DFT results

compound	system	method	remark	result
an SnS-type monolayer of PbSnSe2 (Sn and Se above, Pb and Se below)	relaxed from a polar start	r²SCAN+rVV10	not checked against measurements	lattice constant along the armchair axis 4.403 Å; lattice constant along the zigzag axis 4.287 Å; thickness between its outer atomic planes 2.86 Å; polar displacement of the metals along the armchair axis 0.220 Å; in-plane 2D polarization 187 pC/m; electrostatic potential step (vacuum above minus below) -0.646 V
Janus monolayer Ge2STe of SnS type with Ge–S in the top sublayer and Ge–Te in the bottom sublayer	relaxed from a polar start	PBEsol	not checked against measurements; another form is lower than the polar one	lattice constant along the armchair axis 4.245 Å; lattice constant along the zigzag axis 3.961 Å; thickness between its outer atomic planes 2.69 Å; polar displacement of the metals along the armchair axis 0.353 Å; electrostatic potential step (vacuum above minus below) -0.082 V